Task: estimate the r²SCAN result for an Ir atom occupying a Sc lattice site in Al₇ScN₈ [Cm] (an ordered alloy).
Answer: Bader charge of the Ir atom (defect charge +3) 1.46 e, Bader charge of the Ir atom (defect charge +2) 1.30 e, Bader charge of the Ir atom (defect charge +1) 1.07 e, Bader charge of the Ir atom (defect charge 0) 0.80 e, Bader charge of the Ir atom (defect charge -1) 0.44 e and Bader charge of the Ir atom (defect charge -2) -0.07 e